bare, unpassivated (001) surface of the monoclinic polymorph of HfO2, surface Hf atom (bonded to 6 O, and to O of the adsorbate; 1.2 Å below the adsorbate-free surface's top heavy atom) beside intact adsorbed RuO4, surface coverage 0.95 nm⁻² by HSE06 ΔSCF on r2SCAN+rVV10 geometries (remark: its lab check passed, but had no case like this; the surface is metastable, as it has a lower form; a bond of the surface opens; less sure for a transition metal in a compound) -> Hf 4f7/2 chemical shift referenced to the substrate's own Hf 4f7/2 line -0.12 eV